## baddeleyite-type hafnium oxide, rhodium interstitial, charge +1, atom: Hf with 7 O at 2.08 to 2.24 Å and 1 Rh at 2.51 Å, 2.5 Å from the defect
r2SCAN ΔSCF results
remark: such values missed their lab check, which had only other elements; the frozen core may make Hf's shifts 10 to 20% too large
core-level Hf 4f binding-energy shift (relative to the perfect crystal): -0.02 eV
initial-state part of the Hf 4f shift (relative to the perfect crystal): 0.19 eV
final-state (screening) part of the Hf 4f shift (relative to the perfect crystal): -0.21 eV

## a-HfO2-coated a-In3GaZn2O8, Hf atom (bonded to 7 O at 2.03 to 2.22 Å; 2.1 Å from the defect's centre; 6.1 Å into the amorphous HfO2 from the interface) at an O vacancy (charge +2; 4.4 Å into the amorphous HfO2 from the interface) in a stack
HSE06 ΔSCF results
remark: atoms' shifts narrowly missed their lab check; one small model of the interface; includes a wider rearrangement of the stack; atoms move off their sites; the defect has rebonded away from its first site; the frozen core made Hf's shifts 21% too large in test molecules
core-level Hf 4f binding-energy shift (relative to the same atom without the defect): 0.40 eV

## a-HfO2-coated a-SiO2, Hf atom (bonded to 6 O at 1.97 to 2.73 Å; 2.1 Å from the defect's centre; 4.8 Å into the amorphous HfO2 from the interface) at an O vacancy (charge +1; spin moment 1 μB; 5.5 Å into the amorphous HfO2 from the interface) in a stack
PBEsol ΔSCF on HSE06 geometries results
remark: atoms' shifts narrowly missed their lab check; one small model of the interface; the mean of any spin-split line; the frozen core made Hf's shifts 21% too large in test molecules
core-level Hf 4f binding-energy shift (relative to the mean line inside the amorphous HfO2 without the defect): -0.47 eV

## a-HfO2-coated a-Al2O3, Hf atom (bonded to 5 O at 2.02 to 2.34 Å and 1 Hf at 3.43 Å; 1.9 Å from the defect's centre; 2.2 Å into the amorphous HfO2 from the interface) at an O vacancy (charge 0; 3.1 Å into the amorphous HfO2 from the interface) in a stack
r2SCAN ΔSCF on HSE06 geometries results
remark: atoms' shifts narrowly missed their lab check; one small model of the interface; the frozen core made Hf's shifts 21% too large in test molecules
core-level Hf 4f binding-energy shift (relative to the same atom without the defect): -0.02 eV